First-principles data

elemental silicon (Si) (#227), As on an interstitial site at the Shockley partial with a 90° angle between Burgers vector and dislocation line, Burgers vector 1/6⟨112⟩, line along ⟨110⟩, glide plane (111), core structure: glide set, with the single-period reconstruction, one defect per 15.4 Å of line by dielectric-dependent r²SCAN hybrid on r²SCAN geometries (remark: the same calculation in r2SCAN missed its lab check; the clean core has a lower form, which was corrected for) -> segregation energy to the dislocation for charge state 0, sign chosen so that positive means attraction 2.61 eV
carborundum (SiC) (#216), Si-site Be at the 90° C-core Shockley partial, Burgers vector 1/6⟨112⟩, line along ⟨110⟩, glide plane (111), core structure: glide set, with the double-period reconstruction, one defect per 12.3 Å of line by HSE06 on r²SCAN geometries (remark: the same calculation in r2SCAN missed its lab check in Si) -> defect–dislocation binding energy at midgap EF, q = 0 at the core and q = -1 in the bulk, positive for attraction 1.27 eV, segregation energy to the dislocation for charge state 0, sign chosen so that positive means attraction 2.13 eV, segregation energy to the dislocation for charge state -1, sign chosen so that positive means attraction 1.20 eV, segregation energy to the dislocation for charge state -2, sign chosen so that positive means attraction 0.37 eV